With r²SCAN molecular dynamics, we obtain for one impact of a neutral 8 eV He atom on clean W(100) (incident at 90° to the surface plane, undeflected path 0.42 and 1.76 Å from W atoms at the top and 1.5 Å below it, respectively, target temperature 0 K, depth increasing inward from the highest host atom) (remark: one trajectory, not a mean) a kinetic energy (KE) of the bombarding particle after 20.2 fs of 6.92 eV, a kinetic energy (KE) of the bombarding particle after 23.7 fs of 7.25 eV, a kinetic energy (KE) of the bombarding particle after 27.1 fs of 7.43 eV, a kinetic energy (KE) of the bombarding particle after 30.6 fs of 7.49 eV and a kinetic energy (KE) of the bombarding particle after 34 fs of 7.50 eV.

Calculations on gaseous MoH2F3 (name: trifluorodihydridomolybdenum) with ωB97M-V//ωB97X-D3(BJ) yield a weight of Mo-centered 4d orbitals in the relaxed anion's excess-electron orbital of 77 %, a weight of F-centered 2p orbitals in the relaxed anion's excess-electron orbital of 18 %, a proportion of the additional electron's orbital in the relaxed negative ion not described by the free atoms' occupied shells of 4 % and a r.m.s. radius of the attached electron's orbital in the geometry-optimised anion of 1.2 Å.

Calculations on Be-doped wurtzite Al0.67Sc0.33N with 12.5% cation substitution and compensating N vacancies on 4.17% of N sites (cell and ions relaxed to zero stress, one Al26Sc16Be6N46 SQS cell, single ferroelectric domain) with DFT (r2SCAN) (remark: the same calculation in r2SCAN+rVV10 missed its lab check) yield a piezoelectric coefficient d33 of 27.8 pm/V, a piezoelectric coefficient d31 of -9.3 pm/V, a piezoelectric coefficient d15 of -1.5 pm/V and a d33,f of a substrate-clamped film along the c axis of 15.43 pm/V.

Calculations on a C atom (in C4H8O; bonded to 3 H and C) of reacted butanal (inserted into a surface Si-Si bond) on Si(100)-(2×1):Cl with Cl–Si–Si–Cl dimers (adsorbate coverage of 0.85 per nm²) with HSE06 ΔSCF on r²SCAN+rVV10 geometries (remark: not checked against measurements; other products may be lower) yield a core-level C 1s binding-energy shift (relative to C bonded to 3 H and C in gaseous butanal) of -0.85 eV.

Calculations on one NO molecule in Si28B6P4O75 glass (a borophosphosilicate with Si, B and P in the atomic proportions 14:3:2) (at one cell's bottleneck, in a ring of 5 Si, 1 B, 1 P and 7 O atoms, centred 2.21 Å from the nearest atom of the undisturbed glass, closest contact N to B 2.52 Å) with rev-vdW-DF2 on r²SCAN+rVV10 geometries (remark: not checked against measurements; the glass is a bond-switching model; the search can miss sites where the gas takes an electron or reacts) yield an E_TS − E_gas for permeation (TS: highest point of the easiest path through the glass, gas: free-gas reference state) of 0.52 eV and a diffusion energy barrier ΔE_diff (top of the easiest pathway through the glass, with the lowest-energy site as zero) of 0.81 eV.

Calculations on gaseous SeO2Br2 (name: dibromodioxoselenium) with B2GP-PLYP-D3(BJ)//ωB97X-D3(BJ) (remark: not checked against measurements) yield an IP_vert of 11.80 eV, a VEA of 2.46 eV, an adiabatic electron affinity of 3.80 eV and a vertical detachment energy of the anion of 4.55 eV.

With a mean-field microkinetic model on RPBE//rev-vdW-DF2 (worse than guessing on published processes), we obtain for thermal ALD of Al3Sc on Al/Sc-terminated Al3Sc(111) using ScBr3, Al(CH3)2Cl and H2 in sequence (doses: 10 Pa for 2 s then 100 Pa for 10 s then 100 Pa for 10 s, with 5 s purges) (remark: this model missed its lab check; saturation is unsure, as dense layers rebuild the surface; the cycles deposit an excess of the co-reactant's metal, with solid C favoured; the co-reactant alone keeps depositing its own metal) a net Al deposition per ALD cycle at 300 °C of 1.4 atoms/nm² and a net Sc deposition per ALD cycle at 300 °C of 0.044 atoms/nm².

With r²SCAN+rVV10, we obtain for one Al atom on free-standing monolayer h-BN with a 21.8° tilt boundary of pentagons and heptagons, with B-B bonds (remark: this method missed its lab check) an E_bind at the most favourable binding site, free-atom reference, positive when bound of 1.21 eV, an E_TS − E_free atom for penetration through the sheet of 1.88 eV, an E_f at the lowest-energy site (μ_Al = bulk Al) of 2.52 eV, an energy at the through-sheet saddle point with respect to bulk aluminum of 5.61 eV, an energy of the lowest-energy site referenced to the adatom on the pristine sheet of -0.91 eV and a transition-state energy for passing through the sheet, relative to an adatom on the pristine sheet of 2.17 eV.

Calculations on polar Pca2₁ Hf0.5Zr0.5O2 containing Sc on 6.25% of cation sites together with compensating O-site vacancies on 1.56% of O sites (in-plane cell vectors of the polar phase's (111) plane scaled by 0% biaxial strain, own orientation of lowest energy, one special quasi-random Hf15Zr15Sc2O63 cell) with HSE06 on r²SCAN+rVV10 geometries (remark: not checked against measurements) yield a top of the occupied states relative to that of the polar orthorhombic Pca2_1 film, anion-aligned of 0.00 eV and a conduction-band-minimum shift from the polar Pca21 film's value, anion-aligned of 0.00 eV.

Calculations on the reaction OH* + BuSH → SBu* + H2O (BuSH = butanethiol) on O-terminated TiN(111) with 1 ML O on the sites of the next N layer and H on 1/3 of the O atoms (in-plane cell area 0.93 nm², pressure of the gas 10 Pa) with transition-state theory on r²SCAN+rVV10 (remark: not checked against measurements) yield a log10 of the pre-exponential of the product desorption step in s⁻¹ at 250 °C of 12.3 and a log10 of the rate coefficient for desorption of the gaseous product in s⁻¹ at 250 °C of 12.7.

Calculations on the etch step *RuCl + *Cl → RuCl2(g) (the Ru is an adatom, and takes Cl from the terrace) on Ru(0001) with a terrace Cl coverage of 6.0 nm⁻² (1.01 nm² slab cell) with r²SCAN+rVV10 (remark: the open-shell product is less sure) yield a ZPE(separated products) − ZPE(reactants) of -0.04 eV.

Calculations on the reaction CH3NHC* → CH3NC* + H* on Ir(111) with r²SCAN+rVV10//rev-vdW-DF2 (remark: the same calculation in rev-vdW-DF2 missed its lab check) yield an E_a from the adsorbed reactant of 1.29 eV.

Calculations on lutetium-doped wurtzite Ga0.75Sc0.25N (12.5% of cation sites) (zero external stress, random alloy modelled by one Ga30Sc12Lu6N48 SQS) with DFT (PBEsol) (remark: not checked against measurements) yield a longitudinal bulk acoustic wave velocity along the c axis, open circuit of 6.10 km/s.

Calculations on gaseous FeCl(CO)4 (name: tetracarbonylchloroiron) with B2GP-PLYP-D3(BJ)//ωB97X-D3(BJ) (remark: not checked against measurements) yield an IP_vert of 9.08 eV.

Calculations on the reaction BuSH → SBu* + H* (by S-H scission; BuSH = butanethiol) on clean Cu(110) (in-plane cell area 1.08 nm²) with r²SCAN+rVV10 yield a Bader partial charge on the reacting Cu atom in the transition-state structure of 0.12 e, a Bader partial charge on the reacting S atom in the transition-state structure of -0.23 e and a Bader partial charge on the reacting H atom in the transition-state structure of -0.03 e.

With ωB97M-V//ωB97X-D3(BJ), we obtain for the electron-impact fragmentation of MoSF3 gas into the cation MoF3⁺ and the atomic anion S⁻ (remark: not checked against measurements; unsure, as CCSD(T) disagrees) a 0 K thermochemical threshold energy of 11.04 eV.

With r²SCAN-D4//ωB97X-D3(BJ), we obtain for I atom elimination from MoI3 upon gas-phase electron capture to leave the MoI2⁻ anion (remark: not checked against measurements) a 0 K thermochemical threshold energy of -0.13 eV.

Calculations on vacant O site near the boundary between non-crystalline Al2O3 and non-crystalline InGa3Zn2O8 (6.7 Å into the amorphous InGa3Zn2O8 from interface 2, total charge +2, reaction: H in the O vacancy + H on a nearby anion → the vacancy + H2) with hybrid DFT (HSE06) (remark: one path at one site in one model; the reactants have a lower arrangement; not checked against measurements) yield a forward reaction barrier of 1.26 eV and a ΔE = E_final − E_initial of 1.07 eV.

Calculations on the reaction N (adatom) + Ge (top layer) → N (top layer) + Ge (adatom) (an adatom's exchange into the top layer) on clean Ge(001) 2×1 (in-plane supercell area 2.56 nm²) with r²SCAN+rVV10 (remark: not checked against measurements) yield an E_a from an intermediate of 0.43 eV, a reverse barrier from an intermediate of 0.33 eV and an overall energy barrier (largest rise from any state to a later one) of 0.43 eV.

With ωB97M-V//r²SCAN+rVV10, we obtain for HNMe2 adsorbed on bare β-Si3N4(0001) (adsorbed without dissociation, 0.67/nm²) (remark: not checked against measurements; the surface is metastable, as it has a lower form) a binding energy to the surface (negative if bound) of -3.03 eV.

With r²SCAN-D4/SMD//B3LYP-D4, we obtain for the aqueous Si(NH2)3-NHBH2 + F⁻ reaction (Si–N cleavage, SiBN cluster model) (with 3 extra explicit water molecules and 1 M etchant, via an associative route) (remark: this method missed its lab check; the change with temperature is unreliable; ωB97M-V's Si-N barriers are far below those from measured etch rates) a decadic logarithm of the Eyring–Polanyi rate per bond in s⁻¹ at 80 °C with etchant at 1 mol dm⁻³ of -3.6.

With DFT (PBEsol), we obtain for a (111) superlattice of perovskite SrTiO3 and CaZrO3 (3 and 1 cation planes in turn, stress-free, space group R3, pseudocubic axes a ≤ b ≤ c) (remark: not checked against measurements; omits the quantum motion that keeps real SrTiO3 non-polar) an average polar shift of Ti in the a direction of 0.073 Å, a site-averaged Ti polar displacement δ_b of 0.073 Å and an average polar displacement of Ti along c of 0.073 Å.

With binary-encounter-Bethe (BEB) theory on Hartree-Fock orbitals with an ωB97M-V threshold, we obtain for gaseous Ga(NCO)2 (name: bis(isocyanato)gallium) (remark: not checked against measurements) a 10 eV total electron ionisation (EI) cross-section of 0.0659 Å², a 12 eV total electron ionisation (EI) cross-section of 0.223 Å², a 15 eV total electron ionisation (EI) cross-section of 1.00 Å², a 20 eV total electron ionisation (EI) cross-section of 2.64 Å², a 30 eV total electron ionisation (EI) cross-section of 5.88 Å² and a 50 eV total electron ionisation (EI) cross-section of 9.03 Å².

Calculations on the gas-phase dissociative electron attachment e⁻ + ZrCl3(acac) → ZrCl3⁻ + acac (acac: acetylacetonato) with PBE0-D3(BJ)//ωB97X-D3(BJ) (remark: not checked against measurements; a ground state's spin is unsure) yield a 0 K thermochemical threshold energy of 3.78 eV.